Calculated properties

r2SCAN ΔSCF on r2SCAN+rVV10 geometries predicts that a C atom (bonded to H and 2 C; one of 5 alike) of intact adsorbed aniline on amorphous InGaZnO4 with 6.9 OH per nm² (coverage 0.86 per nm²) (remark: its lab check passed, but had no case like this; one small patch, and a learned potential made the glass; the surface is metastable, as it has a lower form) has a C 1s BE (vs. E_vac of the adsorbate-free surface, one-point calibration to experiment) of 289.83 eV.